PdNi6Co2In3 (P3m1) by MS1 -> density of states within about 0.4 eV of the Fermi level 0.681 states/eV per atom, spin polarisation near the Fermi level -34.12 %, largest spin moment on one atom 1.692 μB
CoAg (R-3m), collinear AFM, moments changing sign from one (0001) plane to the next by hybrid DFT (HSE06) (remark: doubtful: the cells may be in different spin or electronic states, so their differences needn't come from the stated change) -> density of states within about 0.4 eV of the Fermi level 0.335 states/eV per atom, largest spin moment on one atom 1.963 μB
Mg4Pd3Cu (Cmcm) by DFT-LDA -> density of states within about 0.4 eV of the Fermi level 0.349 states/eV per atom
Fe3CoNi8 (Cmmm) by DFT-LDA -> density of states within about 0.4 eV of the Fermi level 0.897 states/eV per atom, spin polarisation near the Fermi level -54.32 %, largest spin moment on one atom 2.719 μB
Ag2Te2O7 (Imma), -1.5% biaxial strain in the (001) plane by DFT (r2SCAN) (remark: doubtful: the average over energy may be far from the value at the Fermi level itself, and can even change the other way) -> density of states within about 0.4 eV of the Fermi level 0.257 states/eV per atom
Hf4NbMoN6 (Amm2) by DFT (r2SCAN) -> density of states within about 0.4 eV of the Fermi level 0.302 states/eV per atom, shear modulus (Hill average) 167.6 GPa, Young's modulus (Hill average) 421.1 GPa, Poisson's ratio (Hill average) 0.256, longitudinal speed of sound in a polycrystal 6.473 km/s, transverse speed of sound in a polycrystal 3.705 km/s
Sc2CrCu9 (P4/mmm) by mBEEF -> density of states within about 0.4 eV of the Fermi level 0.542 states/eV per atom, spin polarisation near the Fermi level -1.81 %, largest spin moment on one atom 3.820 μB
FeIr6Al (P4/mmm), spins parallel by DFT (PBEsol) -> density of states within about 0.4 eV of the Fermi level 0.965 states/eV per atom, spin polarisation near the Fermi level 15.05 %, largest spin moment on one atom 2.298 μB
NbWSe5 (P21/m), +0.8% (100) biaxial strain by GFN1-xTB (tight binding) -> density of states within about 0.4 eV of the Fermi level 0.453 states/eV per atom, energy relative to the unstrained cell 1.136 meV/atom, mean in-plane stress, positive in tension 1.107 GPa
La3Co7Pd2 (R-3m) by hybrid DFT (HSE06) -> density of states within about 0.4 eV of the Fermi level 0.475 states/eV per atom, spin polarisation near the Fermi level -19.76 %, largest spin moment on one atom 2.004 μB
V2RuIrRh8 (C2/m) by r²SCAN+SOC -> density of states within about 0.4 eV of the Fermi level 0.886 states/eV per atom
CaNi2Pd2Pb6 (Amm2) by BLYP -> density of states within about 0.4 eV of the Fermi level 0.539 states/eV per atom
FeBiO4 (I41/a) by vdW-DF-cx -> density of states within about 0.4 eV of the Fermi level 0.354 states/eV per atom, spin polarisation near the Fermi level 62.55 %, largest spin moment on one atom 2.401 μB
Al5N3PAs (C222) by AM05 -> density of states within about 0.4 eV of the Fermi level 0.056 states/eV per atom
Ba6Bi3N2 (I4/mmm), -2% uniaxial strain along [110] by DFT (PBEsol) -> density of states within about 0.4 eV of the Fermi level 1.108 states/eV per atom, energy relative to the unstrained cell 1.907 meV/atom, uniaxial stress, positive in tension -0.913 GPa
BaFeCoP2 (C2) by hybrid DFT (HSE06) -> density of states within about 0.4 eV of the Fermi level 0.286 states/eV per atom
Ca8Li6AlCd (Cmmm) by DFT (r2SCAN) -> density of states within about 0.4 eV of the Fermi level 0.734 states/eV per atom
NdRh6Ge4 (P-6m2) by SG4 -> density of states within about 0.4 eV of the Fermi level 0.419 states/eV per atom
AgCu2PTe4 (Ama2) by DFT (PBEsol) (remark: doubtful: it relaxed to a cell whose proportions differ from the given one's by over 8%) -> density of states within about 0.4 eV of the Fermi level 0.468 states/eV per atom, energy relative to the I-42m order 58.66 meV/atom
TiCu6Al6 (Immm) by DFT (PBEsol) -> density of states within about 0.4 eV of the Fermi level 0.329 states/eV per atom
ordered FeCoSi0.25Ge0.75 (Cm) by hybrid DFT (HSE06) -> density of states within about 0.4 eV of the Fermi level 0.297 states/eV per atom, spin polarisation near the Fermi level -24.36 %, largest spin moment on one atom 2.989 μB
NbTe2 (P-6m2) by OFR2 -> density of states within about 0.4 eV of the Fermi level 0.779 states/eV per atom
Sr2N2S (C2/c) by DFT (PBEsol) -> density of states within about 0.4 eV of the Fermi level 0.557 states/eV per atom
Mn3GaVSe8 (R3m), +1% (0001) biaxial strain by r²SCAN-L (remark: doubtful) -> density of states within about 0.4 eV of the Fermi level 0.334 states/eV per atom, spin polarisation near the Fermi level 33.07 %, largest spin moment on one atom 2.852 μB
ScU3Cu8Si8 (I4mm), +3% biaxial strain in the (001) plane by hybrid DFT (HSE06) -> density of states within about 0.4 eV of the Fermi level 0.276 states/eV per atom, spin polarisation near the Fermi level 15.33 %, largest spin moment on one atom 2.064 μB
ordered NbAl0.5Ga0.5 (F222) by DFT-LDA -> density of states within about 0.4 eV of the Fermi level 0.368 states/eV per atom
Ti12Cu3Ni (I4/mmm), uniaxial strain ∥ [110]: -1% by DFT (r2SCAN) -> density of states within about 0.4 eV of the Fermi level 1.014 states/eV per atom, energy relative to the unstrained cell 0.463 meV/atom, uniaxial stress, positive in tension -0.986 GPa
MgVO3 (R-3), spins ferromagnetic by DFT (PBEsol) -> density of states within about 0.4 eV of the Fermi level 0.499 states/eV per atom, spin polarisation near the Fermi level 95.07 %, largest spin moment on one atom 0.810 μB
MnCo3Ga2 (P-3m1) by DFT-LDA -> density of states within about 0.4 eV of the Fermi level 0.718 states/eV per atom, spin polarisation near the Fermi level 36.07 %, largest spin moment on one atom 2.715 μB
ZrCo6P4 (P-6m2), +2.4% (10-10) biaxial strain by MS0 -> density of states within about 0.4 eV of the Fermi level 0.681 states/eV per atom
Sr2PdLiAs2 (Amm2) by DFT-LDA -> density of states within about 0.4 eV of the Fermi level 0.540 states/eV per atom
Ba7Sc3N2 (I4/mmm), cell parameters taken from Ba7Bi3N2 by DFT (PBEsol) -> density of states within about 0.4 eV of the Fermi level 1.751 states/eV per atom